We ran r2SCAN+rVV10 on Ag₂CdGeTe₃Se (P1) and found that its ρ_calc is 5.95 g/cm³, its energy relative to the most stable decomposition products is 20 meV per atom and its cohesive energy E_c is 2.95 eV atom⁻¹. When TaWSi (Pnma) is calculated with r2SCAN, the ρ_calc is 14.13 g/cm³, the energy relative to the most stable decomposition products is 62 meV per atom, the cohesive energy E_c is 7.25 eV atom⁻¹ and the electronic DOS g(E_F) is 0.53 per eV per atom. We ran r2SCAN on LiPd₇ (Fm-3m) and found that its ρ_calc is 10.70 g/cm³, its energy relative to the most stable decomposition products is -18 meV per atom, its cohesive energy E_c is 3.95 eV atom⁻¹ and its electronic DOS g(E_F) is 1.12 per eV per atom. We ran r2SCAN on Sr₃Ga₃Ge₂NbO₁₄ (P321) and found that its ρ_calc is 4.97 g/cm³, its energy relative to the most stable decomposition products is -15 meV per atom and its cohesive energy E_c is 5.51 eV atom⁻¹. When BaCuSi (P2₁3) is calculated with r2SCAN, the ρ_calc is 5.25 g/cm³, the energy relative to the most stable decomposition products is 21 meV per atom, the cohesive energy E_c is 3.89 eV atom⁻¹ and the electronic DOS g(E_F) is 0.45 per eV per atom. When CaTi₂SnO₆ (Amm2) is calculated with PBEsol, the ρ_calc is 4.63 g/cm³ and the energy relative to the most stable decomposition products is 25 meV per atom. When Y₅Sn₃ (P6₃/mcm) is calculated with r2SCAN, the ρ_calc is 5.80 g/cm³, the energy relative to the most stable decomposition products is -84 meV per atom, the cohesive energy E_c is 4.66 eV atom⁻¹ and the electronic DOS g(E_F) is 0.51 per eV per atom. Measurements on Sr2NiTeO6 (monoclinic distorted perovskite, C2/m) find a density of 6.15 g/cm³ (X-ray density, X-ray diffraction). When Sr₂NiTeO₆ (P2₁/c) is calculated with r2SCAN+U, the ρ_calc is 6.11 g/cm³ and the energy relative to the most stable decomposition products is -29 meV per atom. When BiO2 (C2/c) is calculated with r2SCAN, the ρ_calc is 9.34 g/cm³, the energy relative to the most stable decomposition products is -1 meV per atom and the cohesive energy E_c is 3.75 eV atom⁻¹. We ran r2SCAN+rVV10 on Y₂OBr₂ (C2/m) and found that its ρ_calc is 4.63 g/cm³, its energy relative to the most stable decomposition products is 38 meV per atom, its cohesive energy E_c is 5.41 eV atom⁻¹ and its electronic DOS g(E_F) is 0.15 per eV per atom. We ran LDA on L12 PrSn₃ and found that its ρ_calc is 8.06 g/cm³, its energy relative to the most stable decomposition products is -4 meV per atom and its electronic DOS g(E_F) is 0.63 per eV per atom. When Ba24Mn7NbO40 (I-4m2) is calculated with r2SCAN+U, the ρ_calc is 5.82 g/cm³, the energy relative to the most stable decomposition products is 64 meV per atom and the electronic DOS g(E_F) is 0.16 per eV per atom. We ran r2SCAN on CaAg (Cmcm) and found that its ρ_calc is 4.58 g/cm³, its energy relative to the most stable decomposition products is -31 meV per atom, its cohesive energy E_c is 2.78 eV atom⁻¹ and its electronic DOS g(E_F) is 0.62 per eV per atom. When Y3MgO (Pm-3m) is calculated with r2SCAN+rVV10, the ρ_calc is 4.55 g/cm³, the energy relative to the most stable decomposition products is 16 meV per atom, the cohesive energy E_c is 4.87 eV atom⁻¹ and the electronic DOS g(E_F) is 0.45 per eV per atom. We ran r2SCAN on TiFe₄₈Sn₁₅ (Fmm2) and found that its ρ_calc is 8.31 g/cm³, its energy relative to the most stable decomposition products is 83 meV per atom, its cohesive energy E_c is 4.27 eV atom⁻¹ and its electronic DOS g(E_F) is 0.55 per eV per atom. We ran r2SCAN+rVV10 on CdGaSbTe (R3m) and found that its ρ_calc is 5.72 g/cm³, its energy relative to the most stable decomposition products is 42 meV per atom and its cohesive energy E_c is 2.73 eV atom⁻¹. Experimentally, TaC (Fm-3m) has a density of 14.5 g/cm³ (NaCl type, X-ray density). When rock-salt tantalum monocarbide (Fm-3m) is calculated with LDA, the ρ_calc is 14.91 g/cm³, the energy relative to the most stable decomposition products is -24 meV per atom and the electronic DOS g(E_F) is 0.31 per eV per atom. We ran r2SCAN on ErNb₂Fe₉ (R-3m) and found that its ρ_calc is 8.52 g/cm³, its energy relative to the most stable decomposition products is 5 meV per atom and its electronic DOS g(E_F) is 0.58 per eV per atom. When BaAu₂SiSe₄ (C222₁) is calculated with r2SCAN+rVV10, the ρ_calc is 6.83 g/cm³, the energy relative to the most stable decomposition products is 17 meV per atom and the cohesive energy E_c is 4.04 eV atom⁻¹. We ran r2SCAN on MoB₃ (molybdenum triboride) (R-3m) and found that its ρ_calc is 5.83 g/cm³, its energy relative to the most stable decomposition products is 2 meV per atom, its cohesive energy E_c is 6.39 eV atom⁻¹ and its electronic DOS g(E_F) is 0.11 per eV per atom. We ran r2SCAN on Zr₂RuAl₃ (P6₃/mmc) (spin-paired calculation) and found that its ρ_calc is 5.90 g/cm³, its cohesive energy E_c is 5.43 eV atom⁻¹ and its electronic DOS g(E_F) is 0.833 per eV per atom. In experiments on ZrO2 (P21/c), the density is 5.7 g/cm³ (monoclinic) and the cohesive energy is 7.562 eV per atom (monoclinic, 0 K). When monoclinic zirconium dioxide is calculated with r2SCAN, the ρ_calc is 5.78 g/cm³, the energy relative to the most stable decomposition products is -364 meV per atom and the cohesive energy E_c is 7.53 eV atom⁻¹. We ran r2SCAN+rVV10 on Bi₁₄Te₁₃Se₈ (R-3) and found that its ρ_calc is 7.53 g/cm³, its energy relative to the most stable decomposition products is 7 meV per atom and its cohesive energy E_c is 2.91 eV atom⁻¹. We ran r2SCAN on Zr₁₅WO₃₂ (P1) and found that its ρ_calc is 6.08 g/cm³, its energy relative to the most stable decomposition products is 24 meV per atom and its cohesive energy E_c is 7.45 eV atom⁻¹. We ran r2SCAN on Y₁₅GaZr₁₆O₅₆ (R-3m) and found that its ρ_calc is 5.42 g/cm³, its energy relative to the most stable decomposition products is 85 meV per atom and its cohesive energy E_c is 7.26 eV atom⁻¹. We ran r2SCAN+rVV10 on LaCoGe₃ (I4mm) and found that its ρ_calc is 7.52 g/cm³, its energy relative to the most stable decomposition products is -57 meV per atom, its cohesive energy E_c is 4.88 eV atom⁻¹ and its electronic DOS g(E_F) is 0.35 per eV per atom. When Y₂Te₅ (Cmcm) is calculated with r2SCAN+rVV10, the ρ_calc is 6.52 g/cm³, the energy relative to the most stable decomposition products is 16 meV per atom, the cohesive energy E_c is 4.22 eV atom⁻¹ and the electronic DOS g(E_F) is 0.16 per eV per atom. We ran r2SCAN on SrCu (P63/mmc) and found that its ρ_calc is 4.03 g/cm³, its energy relative to the most stable decomposition products is -30 meV per atom, its cohesive energy E_c is 2.92 eV atom⁻¹ and its electronic DOS g(E_F) is 0.51 per eV per atom. When AgMg₂InSe₄ (Pmn2₁) is calculated with r2SCAN, the ρ_calc is 4.49 g/cm³, the energy relative to the most stable decomposition products is 7 meV per atom and the cohesive energy E_c is 3.35 eV atom⁻¹. When Cs₂CuNbSe₄ (Fddd) is calculated with r2SCAN+rVV10, the ρ_calc is 4.65 g/cm³, the energy relative to the most stable decomposition products is -16 meV per atom and the cohesive energy E_c is 4.06 eV atom⁻¹. When KNdCdTe₃ (Cmcm) is calculated with HSE06+D3, the ρ_calc is 5.71 g/cm³ and the energy relative to the most stable decomposition products is 12 meV per atom. When Fe₅Ni₂ (I4/mmm) is calculated with r2SCAN, the ρ_calc is 8.17 g/cm³, the energy relative to the most stable decomposition products is 35 meV per atom, the cohesive energy E_c is 4.70 eV atom⁻¹ and the electronic DOS g(E_F) is 0.63 per eV per atom.